DFT results

HSE06 run on Ti6C3N2 (C2/m), -3% biaxial strain in the (010) plane finished: calculated band gap = 0.0 eV
r²SCAN run on Ir₄Al₅ (No. 2), lattice fixed to that of Ag₄Al₅ finished: calculated band gap = 0.0 eV
HSE06 run on HfTa2C (Cmmm) finished: calculated band gap = 0.0 eV
PBEsol+DMFT run on Mn₃CP (No. 63) finished: calculated band gap = 0.0 eV
GLLB-SC run on AsNS₂F₆ (No. 12), at a pressure of 2 GPa finished: calculated band gap = 3.8 eV
HSEsol run on LuCu₂GeP (No. 107) finished: calculated band gap = 0.0 eV
HSE12s run on CoZrO₃ (No. 148) finished: calculated band gap = 5.3 eV
HSE06 run on LaGaN₂ (No. 152), -3.6% strain along the [0001] axis, no transverse cell relaxation finished: calculated band gap = 4.1 eV